DFT results

tetragonal Ru3ZnSiGe (I4/mmm) by HSE06 hybrid DFT → density of states within about 0.4 eV of the Fermi level 0.385 states/eV per atom